First-principles data

Formula & Space group & Method & Crystal density [g/cm^3] & E_coh [eV/atom] & Electronic density of states at the Fermi level N(EF) [per eV per atom] \\
\hline
NaN2 & P4/mmm & r²SCAN & 2.23 & 3.69 & 0.461 \\